Calculated properties

Formula  Case  Theory  Remark  ε2, the smaller in-plane principal strain relative to bulk (tensile positive) [%]  Larger principal in-plane strain with respect to bulk, tensile positive [%]  Energy gain on in-plane lattice relaxation [meV per cation]
unsupported 8-cation-layer (101) slab cleaved from ferroelectric o-ZrO2 (Pca21)  polar axis ∥ c, bare, relaxed in-plane cell, as-cut areas, +/− faces defined by as-cut P  r2SCAN+rVV10  not checked against measurements; the film left that phase as it relaxed, and what it became depends on the search  -0.84  1.60  8.9